Crystal  Case  Method  Remark  A_iso(²⁹Si) [MHz]  Silicon-29 dipolar hyperfine coupling constant (A∥ − A_iso)/2 [MHz]
4H-carborundum  complex of an interstitial O atom and a Si-on-C antisite (O_{i}–Si_{C}), 4H polytype, charge +1, spin 1/2, on the quasi-cubic site of C, about C1 symmetry, nucleus: Si with 1 O at 1.63 Å and 3 Si at 2.12 to 2.28 Å, part of the defect and with the most spin  PBEsol on HSE06 geometries  this charge is never the stable one; the isotropic part lacks core polarization  -49.5  -48.0
elemental silicon (Si)  complex of an interstitial Mn atom and a substitutional Au dopant (Mn_{i}–Au_{Si}), charge +1, spin 3/2, about C3v symmetry, nucleus: Si with 4 Si at 2.33 to 2.36 Å, 6.01 Å from the atom with the most spin, mean of 3 alike  r²SCAN on HSE06 geometries  may be spin-contaminated; sensitive to the k-mesh; the isotropic part lacks core polarization  3.95  1.06